We ran RPBE on a single Co adatom on Co(0001) with Zn in a quarter of its top layer (remark: the added element's arrangement is assumed) and found that its distance to the nearest Co atom (at the easiest hop's saddle) is 2.16 Å, its height above the clean surface's outermost atom (at the easiest hop's saddle) is 1.48 Å, its Bader charge (at the easiest hop's saddle) is 0.09 e and its magnitude of its Hirshfeld spin moment (at the easiest hop's saddle) is 2.12 μB. When a single Mo adatom on the Mo_0.75Co_0.25 surface alloy on Mo(110) (alloyed in the top layer only) is calculated with DFT-PBEsol (remark: the added element's arrangement is assumed), the distance to the nearest Co atom (at its lowest site) is 2.25 Å, the height above the clean surface's outermost atom (at its lowest site) is 1.41 Å, the Bader charge (at its lowest site) is 0.00 e and the magnitude of its Hirshfeld spin moment (at its lowest site) is 0.03 μB. We ran DFT-PBEsol on a single Co adatom on one layer of pseudomorphic Co on Cu(111) (remark: the added element's arrangement is assumed) and found that its distance to the nearest Co atom (at the easiest hop's saddle) is 2.15 Å, its height above the clean surface's outermost atom (at the easiest hop's saddle) is 1.53 Å, its Bader charge (at the easiest hop's saddle) is 0.07 e and its magnitude of its Hirshfeld spin moment (at the easiest hop's saddle) is 2.14 μB.